Computed values

HfZrIr<sub>3</sub>Ni<sub>3</sub> (Pmm2), superlattice with 1/1 periodicity
functional: r2SCAN
average distance from Zr to its 12 nearest neighbors: 2.727 angstrom

GaVO<sub>4</sub> (P2/c)
functional: HSE06
average volume per atom: 9.6 Å³ per atom

α-MnSe
functional: rSCAN
remark: not the ground state
average DOS within approximately ±0.4 eV of the Fermi level: 0.147 states/eV per atom
spin polarization near the Fermi level: 49.49 %
largest local magnetic moment (spin contribution): 4.500 μB

NdReGe (P4/nmm)
functional: PET-OMat-S (machine-learned potential)
ΔE<sub>f</sub>: -0.32 eV/atom